When YIrGe2 (Immm, orthorhombic) (crystal structure from r²SCAN, cell edges a, b, c in order of increasing length) is calculated with r2SCAN + Boltzmann transport with a constant relaxation time (remark: this method missed its lab check on Hall coefficients for a constant mean free path; so anisotropic that a polycrystal's value can lie far from the mean), the ordinary RH at 295 K (H ∥ a, low-field limit, negative if electron-like) is -20.0 ×10⁻¹⁰ m³/C, the ordinary Hall coefficient R0 at 295 K in a weak field parallel to b (negative for electron-like carriers) is 4.85 ×10⁻¹⁰ m³/C, the ordinary Hall resistivity per unit field ρH/B at 295 K for weak B along c (negative for electron-like conduction) is 3.20 ×10⁻¹⁰ m³/C and the orientationally averaged weak-field ordinary Hall coefficient at 295 K is -3.98 ×10⁻¹⁰ m³/C. We ran HSE06-D3(BJ)//r2SCAN+rVV10 on the etch step (*O)Si(OH)3 + H2O(g) + H2O(g) → *OH + H2O(g) + Si(OH)4(g) (H2O breaking the last Si-O back bond, with a second H2O as the proton's relay; once the site has reacted with 2 H2O) on α-cristobalite SiO2(101) with 4.9 single silanols per nm² (1.63 nm² cell) (remark: r2SCAN+rVV10 missed its lab check on barriers; a higher saddle may lie on the way; the saddle covers only a later part of the step; the saddle covers only part of the step) and found that its backward barrier from the adsorbed product state is 2.19 eV. We ran HSE06 on wurtzite-structure AlN containing 8.33 at.% zinc and 4.17 at.% vanadium relative to total cations (no applied stress, one SQS realization with cell contents Al42Zn4V2N48) (remark: the same calculation in r2SCAN+rVV10 missed its lab check) and found that its electromechanical coupling coefficient k_t² is 5.8 %. When an H interstitial near the interface of pseudomorphic Al0.25Ga0.75As with GaAs(001) (5.6 Å into the Al0.25Ga0.75As from interface 1, bonded to 1 As + 1 Ga at charge +1, bonded to 1 Al at charge -1) is calculated with HSE06 (remark: one site in one model; this method missed its lab check), the U_eff (q = 0) is -1.02 eV. We ran RPBE//rev-vdW-DF2 on IrO3* → IrO2* + O* on Ir(111) (remark: this method puts whole depositions too far uphill) and found that its reaction energy E_rxn, non-interacting separate adsorbates is -0.78 eV. When the electron-induced ion-pair dissociation of gaseous GeCl2(CO) into CO⁺ and GeCl2⁻ is calculated with ωB97M-V//ωB97X-D3(BJ) (remark: not checked against measurements), the thermodynamic threshold (T = 0 K) is 12.91 eV. We ran r2SCAN-D4//ωB97X-D3(BJ) on the gas-phase dissociative electron attachment e⁻ + MoO2(NEt2) → MoO(NEt2) + O⁻ (remark: not checked against measurements) and found that its thermodynamic threshold (T = 0 K) is 5.31 eV. We ran HSE06 on a vacancy of O next to a vacancy of Zn in wurtzite ZnO (P63mc) (charge +1, spin 1/2, about C1 symmetry, nucleus: O with 3 Zn at 1.89 to 1.90 Å, 3.5 Å from the atom with the most spin) and found that its ¹⁷O Fermi contact term is -3.49 MHz, its b(¹⁷O) in A∥ = a + 2b is -3.48 MHz, its ¹⁷O CQ is 3.22 MHz, its nuclear quadrupole coupling asymmetry η is 0.05, its site spin magnetisation (Voronoi-cell integration) is 0.019 electrons and its spin-up minus spin-down s occupation in the atom's PAW sphere is 0.001 electrons. We ran r²SCAN on an O atom (bonded to 1 Ga and 3 Zn; 2.76 Å from the defect) at interstitial H (charge -1; as H on metal; nearest metals Zn at 1.6 Å, In at 1.9 Å, Zn at 2.9 Å, In at 3.1 Å and Ga at 3.2 Å) in amorphous InGaZnO4 (cooled at 270 K/ps) (remark: such values missed their lab check; a learned potential made the glass; usually not the lowest form at this charge) and found that its ¹⁷O NMR quadrupolar coupling parameter C_Q is 3.25 MHz and its asymmetry parameter of the nuclear quadrupole interaction is 0.20. When the reaction O-H* + HfCl4 → O-HfCl3* + HCl at a full inhibitor layer of acetylacetone (enol) (bound by Hacac + OH* → C5H7O2* + H2O; 3.1 per nm²), less one molecule per cell, on amorphous Ta2O5 with 4.7 OH per nm² (1.27 nm² cell) is calculated with optB88-vdW//r2SCAN+rVV10 (remark: not checked against measurements; one patch of a glass that a learned potential made; the slab has a lower form), the energy change of reaction from isolated reactants to adsorbed products is -1.86 eV and the ΔEr for non-interacting reactants going to non-interacting products is -1.49 eV. When GaEt3 adsorbed on Si(100)-(2×1), with one F on each dimer atom (coverage 0.85 per nm², intact) is calculated with ωB97M-V//r2SCAN+rVV10 (remark: not checked against measurements; at best metastable, as a reacted form is lower in r2SCAN+rVV10), the adsorption energy, defined as E(adsorbate/surface) − E(surface) − E(free adsorbate) is -0.65 eV. We ran r2SCAN+rVV10 on a vacuum-separated HfO2 (011) slab containing 10 cation layers and constructed from the monoclinic structure (space group P21/c) (no adsorbates) (remark: not checked against measurements; the k-mesh can miss a band edge) and found that its electron affinity measured from the bulk EC to the mean of the two surface vacuum levels is 1.81 eV. We ran transition-state theory with Eckart tunneling on PW6B95-D3(BJ)//ωB97X-D3(BJ) on the gas-phase ligand exchange MoO2F2 + Zn(C2H5)2 → MoO2(C2H5)F + Zn(C2H5)F (remark: not checked against measurements; a lower saddle may exist; overstated, as the saddle lies below the reactants) and found that its common logarithm of the high-pressure limiting rate coefficient in cm³ molecule⁻¹ s⁻¹ at 100 °C is -14.1, its common logarithm of the high-pressure limiting rate coefficient in cm³ molecule⁻¹ s⁻¹ at 200 °C is -14.3, its common logarithm of the high-pressure limiting rate coefficient in cm³ molecule⁻¹ s⁻¹ at 300 °C is -14.5 and its common logarithm of the high-pressure limiting rate coefficient in cm³ molecule⁻¹ s⁻¹ at 400 °C is -14.6. We ran r2SCAN+rVV10 on the etch step CF3I(g) → CF3 (on 1 O and 1 Zr) + I (on 2 Zr) (CF3I breaking its C-I bond) on ZrO2(-111) (monoclinic, clean surface) (1.33 nm² slab model) and found that its ZPE correction to the activation energy from the adsorbed state is -0.03 eV, its zero-point energy difference, transition state minus isolated reactants is -0.02 eV, its zero-point energy correction to the adsorption energy prior to reaction is 0.02 eV and its zero-point term in the energy of reaction, referenced to the separated reactants is 0.05 eV. When the aqueous cleavage of the Si-N bond of Si(NH2)3-N(SiH3)2 (a cluster model of silicon nitride) by F⁻ (3 further explicit waters, etchant at 1 mol/L, associative path) is calculated with r2SCAN-D4/SMD//B3LYP-D4 (remark: this method missed its lab check; the change with temperature is unreliable; ωB97M-V's Si-N barriers are far below those from measured etch rates), the per-bond log10 TST rate (rate in s⁻¹) for 1 M etchant at T = 80 °C is 0.3. When Y,Ge-codoped polar orthorhombic (Pca2_1) ZrO2 with Y on 6.25% and Ge on 3.12% of the cation sites and compensating vacancies on 1.56% of the O sites (no applied stress, one SQS realization with cell contents Zr29Y2GeO63) is calculated with r2SCAN+rVV10 (remark: not checked against measurements), the lattice constant a is 5.269 Å, the unit-cell edge b is 5.079 Å and the lattice constant c is 5.107 Å.